First-principles data

| Crystal | Case | Theory | Remark | Result |
|---|---|---|---|---|
| CaMgSi₂O₆ glass | reaction Mg-O + HF → Mg-F + H-O of one molecule with one Mg-O bond, at one 1.92 Å bond picked for a low transition state, with the attacked Mg bonded to 5 O, and the leaving O to 1 Si, 1 Mg and 1 Ca at angles of 119° and 131° to the bond | PBE0-D3(BJ) on r2SCAN+rVV10 geometries | the same calculation in r2SCAN+rVV10 missed its lab check on reaction energies; a learned potential made the glass; other bonds change too; the search is unsure in glasses with a metal; the molecule falls apart with no barrier; the attacked bond doesn't fully break | reaction energy (from the free gas and the empty glass, negative if favourable) -1.35 eV |
| Cu diffusion along the coincidence interface of Ru(0001) with bcc Ta(110) | matched at 6:5 surface cells, rotated by 19.5°, Ta strained by 0.2% and -1.8% | RPBE | the same calculation in r2SCAN missed its lab check; an idealized interface; metastable, as the host can rebuild around the defect; may depend on the cell's width | activation energy in the easiest direction minus the bulk's -1.12 eV; activation energy in the easiest direction minus the bulk's, plus the segregation energy -1.59 eV |